O interstitial defect in amorphous InGaZnO4, at a site where it rests at charge 0 as a peroxide ion, with O bonded to In at 2.12 Å, In at 2.16 Å, and O bonded to In at 2.11 Å by DD-PBE0 (remark: a learned potential made the glass; not checked against measurements, and a related check on crystals missed; a single hole may be bound too weakly; one site in one model) → transition level below conduction band (0/-1) 1.33 eV, transition level below conduction band (-1/-2) 1.65 eV, transition level above valence band (0/-1) 2.19 eV, transition level above valence band (-1/-2) 1.86 eV